| crystal | system | theory | remark | ¹⁷O quadrupole coupling constant (C_Q) [MHz] |
|---|---|---|---|---|
| a-InGaZnO4 (cooling rate 270 K/ps) | O atom (bonded to 2 In, 1 Ga and 1 Zn; to 1 In, 1 Ga and 1 Zn without the defect; 2.89 Å from the defect) at an O vacancy holding one H (charge +1; as H on metal; the missing O was bonded to 2 In and 2 Ga; nearest metals Ga at 1.9 Å, In at 2.2 Å, Ga at 2.6 Å, In at 2.8 Å and In at 3.5 Å) | LAK on r2SCAN geometries | such values missed their lab check; a learned potential made the glass | -3.36 |